According to mBEEF, Pb3Sn3S4Se2 (C2/m) (remark: doubtful: the gap is so narrow that the bands may be crossed or inverted) has a calculated minimum direct energy gap of 0.034 eV. According to GGA-PBEsol, Mg2LaTaO6 (R-3) has a calculated minimum direct energy gap of 4.314 eV. At the GGA-PBEsol level, BAl6P2As5 (Imm2) (biaxial ε∥ = +1%, (001) plane) shows a calculated minimum direct energy gap of 0.557 eV. According to HSE, PbZrSe3 (Pnma) has a calculated minimum direct energy gap of 1.605 eV. At the r²SCAN+D3(BJ) level, PoPBr (P3m1) shows a calculated minimum direct energy gap of 0.484 eV. According to HSEsol, ordered WTe0.75Se1.25 (Cm) has a calculated minimum direct energy gap of 1.486 eV. At the r²SCAN+D3(BJ) level, C6H8N2O2 (P21/c) shows a calculated minimum direct energy gap of 2.499 eV. At the r²SCAN level, Na3AlF6 (I4/mmm) (at 10 GPa) shows a calculated minimum direct energy gap of 6.482 eV. According to HSEsol, SrPbMgH6 (P3m1) has a calculated minimum direct energy gap of 2.843 eV and a reciprocal of the direction-averaged inverse hole effective mass of 0.482 m_0. At the HSE level, Cu2TiSeTe2 (Cmc21) shows a calculated minimum direct energy gap of 0.540 eV. At the r²SCAN level, KBiSn2O6 (R3) shows a calculated minimum direct energy gap of 2.860 eV. At the QSGW level, HZnOF (Pmn21) shows a calculated minimum direct energy gap of 7.397 eV. According to MGGAC, HgInTeI (P3m1) (-0.8% biaxial strain in the (0001) plane) has a calculated minimum direct energy gap of 1.930 eV. According to HSE, ordered RbO4I0.5Br0.5 (I-4m2) has a calculated minimum direct energy gap of 4.705 eV. According to HSE, MgHgZn2TeSe3 (Cm) has a calculated minimum direct energy gap of 1.744 eV and a reciprocal of the direction-averaged inverse hole effective mass of 0.303 m_0. At the AM05 level, ordered Mg0.5Hg0.5S (P3m1) shows a calculated minimum direct energy gap of 0.725 eV. According to HSE06+D3, CO2 (Pbcn) has a calculated minimum direct energy gap of 8.336 eV. At the HSE level, KMgCuSe2 (P2/c) (same cell size and shape as KMgCuS2) shows a calculated minimum direct energy gap of 3.126 eV. According to DD-r²SCANH, CaSnO3 (R-3) (+2.25% shear deformation between [0001] and [1-100]) has a calculated minimum direct energy gap of 6.314 eV. According to CAM-B3LYP, ordered Ga0.6In0.4P0.4Sb0.6 (I-4m2) (remark: doubtful: differences from other cells or methods may come from unequal k-meshes, smearings or other settings) has a calculated minimum direct energy gap of 3.373 eV. According to HSE, Ga5N2PAs2 (Imm2) (remark: doubtful) has a calculated minimum direct energy gap of 0.408 eV. According to r²SCAN, SiN2 (Pa-3) (+1.2% biaxial strain in the (001) plane) has a calculated minimum direct energy gap of 6.217 eV. According to HSEsol, ordered In0.75Ga0.25Sb (I-42m) has a calculated minimum direct energy gap of 0.222 eV. At the evGW0@r²SCAN level, Na2H4BO4Cl (P4/nmm) shows a calculated minimum direct energy gap of 8.448 eV.